Calculated properties

MnRh2WO8 [P2/m] | GGA-PBEsol (remark: doubtful: it relaxed to a cell whose proportions differ from the given one's by over 8%) | formation enthalpy -1.49 eV per atom
Au5Ag4Sb [P3m1] | r2SCAN+SOC (remark: doubtful: it includes the strain energy of another functional's geometry) | formation enthalpy 0.11 eV per atom
Be2Cd3SSe4 [Imm2] | PET-MAD-S 1.6+D3(BJ) (machine-learned potential) | formation enthalpy -0.80 eV per atom
SrMn3O4 [Cmmm, #65] | r2SCAN+rVV10 | formation enthalpy -2.08 eV per atom
K2CaMnV2O8 [P-3m1, #164] | HSE | formation enthalpy -2.48 eV per atom
RuFeP2 [P2_1/m, #11] | r²SCAN (remark: doubtful: it includes the strain energy of another functional's geometry) | formation enthalpy -0.50 eV per atom
Zr2Pt2GaBi [I-42d] | PET-OMAD-S (machine-learned potential) | formation enthalpy -0.87 eV per atom
Mn4Co3Pd [P4/mmm, #123] | HSE (remark: doubtful: it includes the strain energy of another functional's geometry) | formation enthalpy -0.08 eV per atom
FeNiSe4 [P2_1/c, #14] | HSE (remark: doubtful) | formation enthalpy -0.39 eV per atom
CrPt3 [I4/mmm] | r²SCAN | formation enthalpy -0.30 eV per atom
ordered NbTiRuAl0.75Ga0.25 [P-43m, #215] | MS-PBEl (remark: doubtful: it includes the strain energy of another functional's geometry) | formation enthalpy -0.41 eV per atom
AgCu8 [I4/mmm, #139] | LDA (remark: doubtful: it includes the strain energy of another functional's geometry) | formation enthalpy 0.07 eV per atom